First-principles data

When cerium-doped HfO2 in the polar Pca2_1 phase, Ce on 6.25% of cation sites (ε = 0% (biaxial), (001) film, Hf30Ce2O64 SQS supercell, uniform P reversal, oxygen moving across the cation planes via a Pbcm structure) is calculated with r2SCAN+rVV10, the mean anion–cation relative displacement is 0.710 angstrom and the Z* of an anion averaged over its travel is -2.05 e.
We ran RPBE ΔSCF on r2SCAN+rVV10 geometries on a C atom (bonded to 3 F, and to Si of the surface) of intact adsorbed CF3 on bare CoSi2(111), ending in a Si-Co-Si trilayer (coverage 0.91 per nm²) (remark: not checked against measurements; at best metastable, as a reacted form is lower) and found that its shift in C 1s core ionisation energy (binding energy plus adsorbate-free surface work function) relative to carbon attached to 4 H in CH4 gas is 3.80 eV.
When CH3N(CH3)CH2C(CH3)(O)O* → CH3N(CH3)CHC(CH3)(O)O* + H* on Cu(111) is calculated with r2SCAN+rVV10//rev-vdW-DF2 (remark: the same calculation in rev-vdW-DF2 missed its lab check), the forward activation barrier from the adsorbed reactant is 1.07 eV.
We ran r2SCAN on H-substituted In2O3 (Ia-3, 2.08% of O atoms replaced, dopant density 9.5×10²⁰ cm⁻³) (neutral dopants arranged periodically, fixed undoped r2SCAN cell, without spin-orbit interaction) (remark: the same calculation in HSE06 missed its lab check) and found that its computed band-gap change ΔEg for jellium electron doping of the pure host to the same carrier concentration is -0.020 eV, its upward shift of the absorption onset energy (pristine host, same electron density, uniform neutralising background) is 1.206 eV, its optical effective mass of the undoped host with the same number of electrons added in a jellium background is 0.388 m_0 and its unscreened plasma frequency of the undoped host with the same number of electrons in a jellium background is 1.84 eV.
When the H3PO4-induced splitting of the Si–N bond in a water-solvated silicon nitride cluster (Si(NHSiH3)2(OH)-NHSiH3) (1 M etchant, 3 more waters treated explicitly, associative channel) is calculated with ωB97M-V/SMD//B3LYP-D4 (remark: this method missed its lab check; the change with temperature is unreliable; the vibrations don't confirm a saddle; ωB97M-V's Si-N barriers are far below those from measured etch rates), the activation free energy at 80 °C (largest rise from the reactants or any earlier minimum) is 55.5 kJ mol⁻¹, the per-bond log10 TST rate (rate in s⁻¹) for 1 M etchant at T = 80 °C is 4.7, the activation free energy at 160 °C (largest rise from the reactants or any earlier minimum) is 73.5 kJ mol⁻¹ and the per-bond log10 TST rate (rate in s⁻¹) for 1 M etchant at T = 160 °C is 4.1.
We ran RPBE on normal Al-O bond near the interface of a-Al2O3 on a-In3GaZn2O8 (2.8 Å into the amorphous Al2O3 from interface 2, total charge 0, reaction: Al-O + H2 → Al-H + H-O) (remark: one path at one site in one model; the products have a lower arrangement; not checked against measurements) and found that its reverse energy barrier is 0.03 eV and its energy of the final state relative to the initial state is 0.70 eV.
When an ordered monolayer of the thiol C8H18S (R-SH → RS* + H*, R = octyl, H* on a surface anion) on clean monoclinic HfO2(001) (Γ = 3.79 molecules nm⁻², 1/cell) is calculated with optB88-vdW on rev-vdW-DF2 geometries (remark: not checked against measurements), the grafting energy per molecule from the vapour onto the ungrafted surface (favourable when negative) is -2.40 eV.
When grain-boundary Co in bcc Nb, S3 (111)[1-10] symmetric tilt boundary (one solute per 0.76 nm² of boundary area) is calculated with RPBE (remark: the same calculation in r2SCAN missed its lab check; a lower structure of the clean boundary exists), the lowest segregation energy, referenced to a substitutional site in bulk Nb (negative values favour segregation) is -1.00 eV.